DFT results

Ca1 Cd1 Cu4 O6 (Pmm2) by SCAN => calculated band-gap energy 0.00 eV